Simulation summary

r2SCAN + transition-state theory with r2SCAN vibrations run on Al₂Ti in Cmmm, no. 65, 0.2 at.% Al excess, a < b (remark: this method missed its lab check on diffusion in compounds; a lower path may exist) finished: activation energy for net-transport (non-tracer) diffusion of Al along the c axis at 300 °C = 3.30 eV, log10 of the mass-transport (non-tracer) diffusion coefficient of Al along the c axis in cm²/s at 100 °C = -45.1, log10 of the mass-transport (non-tracer) diffusion coefficient of Al along the c axis in cm²/s at 300 °C = -29.5, log10 of the mass-transport (non-tracer) diffusion coefficient of Al along the c axis in cm²/s at 400 °C = -25.2, Arrhenius pre-exponential term for net Al transport diffusivity along [001], not tracer diffusivity = 0.3 cm²/s, V_a of D_Al parallel to the c-axis (net-transport diffusivity, not tracer) = 0.95 atomic volumes
HSE06 (partly with r2SCAN force constants) + T-matrix and Boltzmann transport run on wurtzite beryllium monoxide in P6₃mc, no. 186, F-on-O substitution, +1 charge state, 1 × 10²⁰ defects per cm³, excluding phonon scattering by free carriers (remark: the same calculation in r2SCAN missed its lab check on dopants that give free carriers; the defect's scattering is probably a little low) finished: mean phonon-defect scattering rate τ⁻¹ at 3 THz from the force-constant perturbation V_K alone = 0.21 ns⁻¹, mean phonon-defect scattering rate τ⁻¹ at 4 THz from the force-constant perturbation V_K alone = 0.73 ns⁻¹, mean phonon-defect scattering rate τ⁻¹ at 6 THz from the force-constant perturbation V_K alone = 9.9 ns⁻¹, mean phonon-defect scattering rate τ⁻¹ at 8 THz from the force-constant perturbation V_K alone = 35 ns⁻¹, mean phonon-defect scattering rate τ⁻¹ at 12 THz from the force-constant perturbation V_K alone = 54 ns⁻¹, mean phonon-defect scattering rate τ⁻¹ at 16 THz from the force-constant perturbation V_K alone = 42 ns⁻¹
DFT-PBEsol run on w-AlN:Er with Er at 25% of cation sites, cell and ions relaxed to zero stress, one Al₃₆Er₁₂N₄₈ SQS cell, single ferroelectric domain (remark: not checked against measurements) finished: e33 = 2.04 C/m², e31 = -0.75 C/m², e15 = -0.37 C/m², e31,f = -1.76 C/m²
r2SCAN+rVV10 run on amorphous InGaZnO₄ with 0.9 HF nm⁻² adsorbed on the clean surface, surface unit cell of 1.16 nm² (remark: one patch of a glass that a learned potential made) finished: mean Bader charge (added F bonded to 1 In and 1 Zn, with at least one of those over 0.6 Å above it) = -0.79 e, mean F-In bond length (added F bonded to 1 In and 1 Zn, with at least one of those over 0.6 Å above it) = 2.149 Å, mean F-Zn bond length (added F bonded to 1 In and 1 Zn, with at least one of those over 0.6 Å above it) = 1.968 Å